Calculated properties

[(RPA+rSE)@PBEsol//r2SCAN+rVV10] originally bare (010) face of alpha-MoO3 after uptake of 10.8 HF molecules per square nanometer, reaction HF(g) → HF(surface, split or whole), 1.29 nm² cell (remark: not checked against measurements; a rebuilt layer, which a real surface needn't reach; rSE may overbind here; the slab may be too thin): mean reaction energy (from zero up to this coverage) = -0.56 eV
[rev-vdW-DF2//r2SCAN+rVV10] initially bare CoSi2(111), ending in a Si-Co-Si trilayer, after adsorbing 24.6 F per nm², reaction 1/2 F2(g) → F(surface), 1.10 nm² cell (remark: not checked against measurements; a rebuilt layer, which a real surface needn't reach): mean reaction energy (from zero up to this coverage) = -3.83 eV, mean reaction energy (from 16.4 per nm² up to this coverage) = -3.64 eV
[r2SCAN+rVV10] hydroxylated m-HfO2(001) (7.6 bridging OH nm⁻²) after exchange of 0.9 OH nm⁻² for Cl, reaction OH(surface) + 1/2 Cl2(g) → Cl(surface) + 1/2 O2(g) + 1/2 H2(g), 1.05 nm² cell (remark: not checked against measurements): mean reaction energy (from zero up to this coverage) = 1.60 eV
[HSE06//r2SCAN+rVV10] Si(100)-(2×1):H (one H on each dimer atom) with 3.4 H per nm² replaced by I, reaction H(surface) + HI(g) → I(surface) + H2(g), 1.18 nm² cell (remark: r2SCAN+rVV10 missed its lab check on metals): mean reaction energy (from zero up to this coverage) = -0.71 eV, mean reaction energy (from 1.7 per nm² up to this coverage) = -0.70 eV
[HSE06//r2SCAN+rVV10] initially bare β-Si3N4(10-10), after replacing 2.3 N per nm² by 3 F each, reaction N(surface) + 3 HF(g) → 3 F(surface) + NH3(g), 1.32 nm² cell (remark: not checked against measurements; a rebuilt layer, which a real surface needn't reach): mean reaction energy (from zero up to this coverage) = -7.20 eV, mean reaction energy (from 1.5 per nm² up to this coverage) = -6.52 eV
[rev-vdW-DF2//r2SCAN+rVV10] O adsorbed on clean W(110), coverage 4.7 nm⁻², reaction O(g) → O(surface), 0.85 nm² cell (remark: r2SCAN+rVV10 missed its lab check): mean reaction energy (from zero up to this coverage) = -7.44 eV
[RPA@PBEsol//r2SCAN+rVV10] HCl-covered AlN(10-10) (4.3 HCl/nm², initially bare), reaction HCl(g) → HCl(surface, split or whole), 0.93 nm² cell (remark: not checked against measurements): mean reaction energy (from zero up to this coverage) = -3.37 eV
[rev-vdW-DF2//r2SCAN+rVV10] initially bare TiN(100), after adsorbing 11.2 O per nm², reaction O(g) → O(surface), 0.71 nm² cell (remark: not checked against measurements; a rebuilt layer, which a real surface needn't reach; the slab may be too thin): mean reaction energy (from zero up to this coverage) = -6.11 eV